Q: What does r2SCAN+rVV10 give for zinc indium selenide (100) grown on K2MgH4(001)?
A: The work of separation is 0.20 J/m^2, the smallest cross-interface atomic separation is 3.14 Å and the interfacial dipole is 0.90 eV.

Q: What does r2SCAN+rVV10 give for Cmcm Zr3AlN(010) on Cmcm Sr2Ta2O7(010)?
A: The smallest cross-interface atomic separation is 2.08 Å and the interfacial dipole is 1.04 eV.

Task: estimate the HSE06 + SOC result for InAs/In0.125Al0.5Ga0.375Sb on In0.1875Ga0.8125Sb(110).
Answer: conduction band step from the first layer to the second layer 1.389 eV, valence band step from the second layer to the first layer -0.337 eV, calculated energy gap of the first layer 0.087 eV and calculated energy gap of the second layer 1.139 eV

Task: estimate the r2SCAN+rVV10 result for I4/m Zr5Te4(110) on Fm-3m SrSe(100) (remark: this method failed a lab check: work of separation).
Answer: work of separation 0.48 J/m^2

Task: estimate the r2SCAN+rVV10 with HSE06 band edges result for the rhodium(001)/Zr-terminated strontium zirconate (010) interface.
Answer: electron barrier height 2.36 eV

Task: estimate the r2SCAN+rVV10 result for the strontium(111)/molybdenum monocarbide (10−10) interface.
Answer: work of separation 2.48 J/m^2, effective work of adhesion min(W_sep, 2γ_metal) 0.86 J/m^2, angle of contact 0 ° and film–substrate separation 2.19 Å

Task: estimate the r2SCAN+rVV10 with HSE06 band edges result for the titanium(10-10)/1L α-In2Se3 (tetrahedral indium down) contact (remark: the sheet didn't stay whole; this method failed a lab check: a barrier's change between two contacts, against spectra).
Answer: electron barrier height 0.406 eV and hole barrier height 1.131 eV

Q: What does r2SCAN+rVV10 with HSE06 band edges give for a trigonal lanthanum oxide (01-11)/YCuO2(10-10) stack?
A: The valence band step from the substrate to the film is -0.85 eV and the conduction band step from the substrate to the film is 0.50 eV.

Task: estimate the r2SCAN+rVV10 with HSE06 band edges result for a lanthanum zirconate (110)/cubic zinc sulfide (110) stack.
Answer: valence band step from the substrate to the film -1.49 eV and conduction band step from the substrate to the film 0.65 eV

Q: What does dielectric-dependent PBE0 give for the a-TaO1.82N0.45/silicon insulator-semiconductor interface (remark: a learned potential made the glass; this method failed its lab check)?
A: The calculated Eg,ins is 4.175 eV.

Q: What does r2SCAN+rVV10 give for the ruthenium(0001)/nickel disilicide (110) interface?
A: The film–substrate separation is 1.92 Å.

Task: estimate the r2SCAN+rVV10 result for AlGaN2(010) grown on hafnium nitride (100) (remark: this method missed its lab check).
Answer: film's through-thickness static dielectric constant κ 8.76

Q: What does r2SCAN with hybrid band edges give for the a-Hf0.6Mg0.4O1.6/1L tungsten disulfide insulator-semiconductor interface (remark: a learned potential made the glass; this method failed its lab check)?
A: The conduction band discontinuity (barrier for electrons) is 2.51 eV and the valence band discontinuity (barrier for holes) is 1.638 eV.

Q: What does r2SCAN with HSE06 band edges give for a MgIr2 contact to aluminum nitride (0001) (remark: this method failed its lab check)?
A: The electron barrier height is 2.76 eV and the hole barrier height is 2.84 eV.

Q: What does r2SCAN+rVV10 give for the silver(111)/β-silicon nitride-structured silicon nitride (0001) interface?
A: The film–substrate separation is 2.07 Å.

Q: What does r2SCAN give for an Au3In contact to gallium nitride (10-10)?
A: The specific interfacial energy is 1.10 J/m^2.

Task: estimate the r2SCAN+rVV10 result for hexagonal carbon(0001) grown on AlGaN2(010) [wurtzite (10-10)].
Answer: smallest cross-interface atomic separation 3.12 Å and interfacial dipole -0.59 eV

Task: estimate the r2SCAN result for Bi impurity on the Si site at the interface between C54-phase TiSi2(311) and Si(111) (1.3×10¹⁴ per cm²) (remark: an idealized interface; this method failed its lab check).
Answer: dopant-induced shift of the electron Schottky barrier -0.11 eV

Task: estimate the a dielectric-dependent hybrid + SOC result for SrHfO3/KNbO3 on KNbO3(001) (remark: this method failed a lab check: barrier for electrons).
Answer: conduction band step from the first layer to the second layer -3.054 eV

Q: What does r2SCAN+rVV10 give for trigonal lanthanum oxide (0001) grown on palladium(100) (remark: this method missed its lab check)?
A: The optical dielectric constant of the film along the surface normal is 4.42.

Q: What does r2SCAN+rVV10 give for Pm-3m VRh3(100) on R-3m HgIn(01-12)?
A: The work of separation is 2.89 J/m^2, the smallest cross-interface atomic separation is 2.65 Å and the interfacial contact potential is 0.73 eV.

Task: estimate the r2SCAN+rVV10 result for TmTl(100) grown on monoclinic gallium oxide (100) (remark: this method failed a lab check: work of separation).
Answer: work of separation 3.10 J/m^2

Task: estimate the r2SCAN result for a pentaniobium trisilicide contact to silicon(100), with Ga segregation.
Answer: specific interfacial energy 1.49 J/m^2

Q: What does r2SCAN+rVV10 give for gallium antimonide (100) grown on Cu2ZnSiTe4(001)?
A: The work of separation is 1.15 J/m^2, the smallest cross-interface atomic separation is 2.50 Å and the interfacial dipole is 0.47 eV.

Q: What does r2SCAN give for a LaIr2 contact to aluminum phosphide (001)?
A: The specific interfacial energy is 0.40 J/m^2.

Task: estimate the r2SCAN+rVV10 result for dinickel boride (110) grown on Sr2PdO3(001).
Answer: smallest cross-interface atomic separation 1.93 Å and interfacial dipole 2.40 eV

Q: What does r2SCAN+rVV10 give for P-3m1 Ca(OH)2(0001) on monolayer MoS2 (remark: an idealized interface; this method failed its lab check)?
A: The inverse interface capacitance (electronic response only) is 9.5 m²/F and the frozen-ion interfacial contribution to the equivalent oxide thickness is 3.3 Å.

Q: What does r2SCAN+rVV10 with HSE06 band edges give for an indium oxide (100)/GeAsSe(001) stack?
A: The valence band step from the substrate to the film is -1.71 eV and the conduction band step from the substrate to the film is -1.38 eV.

Q: What does HSE06 + SOC give for In0.25Al0.25Ga0.5As/In0.625Al0.375P on GaAs0.8125Sb0.1875(110)?
A: The conduction band step from the first layer to the second layer is 0.321 eV, the valence band step from the second layer to the first layer is 0.579 eV, the calculated energy gap of the first layer is 1.337 eV and the calculated energy gap of the second layer is 2.237 eV.

Q: What does r2SCAN+rVV10 give for AlInP2(100) [zincblende (110)] grown on Ba3Nb2O8(01-15)?
A: The work of separation is 1.35 J/m^2, the smallest cross-interface atomic separation is 1.79 Å and the interfacial dipole is 1.40 eV.

Task: estimate the HSE06 result for P-4m2 Ga2AsP(112) [zincblende (110)] on I-42d CuInS2(110), fit 2 (remark: not checked against measurements).
Answer: valence band step from the substrate to the film 0.30 eV and conduction band step from the substrate to the film 0.88 eV

Task: estimate the r2SCAN+rVV10 result for the gold(111)/Ca-terminated calcium stannate (010) interface (remark: this method failed a lab check: a work of adhesion's change between two substrates).
Answer: work of separation 0.84 J/m^2, effective work of adhesion min(W_sep, 2γ_metal) 0.84 J/m^2 and angle of contact 109 °